Calculated properties

## MgHfMn2 (P3)
r²SCAN results
E_form: -0.10 eV atom⁻¹

## Fe4Co3Ni (P4/mmm), (301) surface
r²SCAN results
surface energy σ: 2.57 J/m²

## LaMg2MnGaP4 (P3)
r2SCAN+rVV10 results
density: 3.59 g/cm³
signed distance to the hull of all other phases (positive above): 116 meV/atom
E_coh per atom: 3.98 eV atom⁻¹

## ZrTa4Mn5 (R-3m)
r²SCAN results
E_form: -0.07 eV atom⁻¹